Within r2SCAN, nitrogen incorporated in place of oxygen in a low-density amorphous InGaZnO4 network (mass density 4.75 g/cm³) (at an O site originally bonded to Ga at 1.83 Å, Zn at 2.00 Å, In at 2.06 Å) (remark: a learned potential made the glass; not checked against measurements, and a related check on crystals missed; one site in one model) is found to have a reaction energy for filling the oxygen vacancy with ½N2 (charge state 0 → -1, Fermi level at the CBM, negative if favorable) of 0.17 eV and a reaction energy for filling the oxygen vacancy with ½N2 (charge state +2 → -1, Fermi level at the CBM, negative if favorable) of -0.32 eV.
amorphous gallium zinc oxide (1:1 Ga:Zn) with one O replaced by F (at an O site originally bonded to Ga at 1.84 Å, Ga at 1.86 Å, Zn at 1.94 Å) was studied in DD-PBE0 (remark: a learned potential made the glass; not checked against measurements; one site in one model), where its reaction energy for filling the oxygen vacancy with ½F2 (charge state 0 → +1, Fermi level at the CBM, negative if favorable) equals -2.99 eV and its reaction energy for filling the oxygen vacancy with ½F2 (charge state +2 → +1, Fermi level at the CBM, negative if favorable) equals -5.16 eV.
a-InGaZnO (In:Ga:Zn = 1:3:2) with one O atom replaced by N (at an O site originally bonded to Ga at 1.82 Å, Ga at 1.83 Å, Zn at 1.99 Å) was studied in HSE06 (relaxed in HSE06) (remark: a learned potential made the glass; not checked against measurements, and a related check on crystals missed; one site in one model), where its reaction energy for filling the oxygen vacancy with ½N2 (charge state 0 → -1, Fermi level at the CBM, negative if favorable) equals -0.18 eV and its reaction energy for filling the oxygen vacancy with ½N2 (charge state +2 → -1, Fermi level at the CBM, negative if favorable) equals -2.12 eV.
amorphous indium gallium oxide (3:1 In:Ga) with one O replaced by Cl (at an O site originally bonded to Ga at 1.89 Å, Ga at 1.98 Å, In at 2.15 Å, In at 2.45 Å) was studied in r2SCAN (remark: a learned potential made the glass; not checked against measurements; one site in one model), where its reaction energy for filling the oxygen vacancy with ½Cl2 (charge state 0 → +1, Fermi level at the CBM, negative if favorable) equals -2.31 eV and its reaction energy for filling the oxygen vacancy with ½Cl2 (charge state +2 → +1, Fermi level at the CBM, negative if favorable) equals -0.42 eV.